[HSE06 (relaxed in HSE06)] H_i defect in amorphous In-Si-Zn oxide, cation ratio In:Si:Zn = 3:1:2, EF at the CBM, referenced to ½H2 (remark: a learned potential made the glass; not checked against measurements): standard deviation of the defect formation energy across sites (q = +1) = 0.29 eV, SD over sites of the formation energy E_f in the -1 charge state (non-hydride configurations excluded at -1) = 0.41 eV